With RPBE on rescaled r²SCAN geometries, we obtain for a freestanding 1.85 nm (010) film of orthorhombic titanium disilicide (Fddd) (cell axes a, b, c in order of increasing length, atomic layers: 27, termination: Si on both faces, unrelaxed outermost Si–Ti interlayer spacing: 0.72 Å, temperature: 300 K, transport direction: [100]) (remark: not checked against measurements) a conductance per unit width in the ballistic limit (Fermi energy shifted by -0.2 eV) of 14.9 G₀/nm, a conductance per unit width in the ballistic limit (Fermi energy shifted by -0.1 eV) of 14.1 G₀/nm, a conductance per unit width in the ballistic limit (Fermi energy shifted by +0.1 eV) of 11.6 G₀/nm and a conductance per unit width in the ballistic limit (Fermi energy shifted by +0.2 eV) of 10.7 G₀/nm.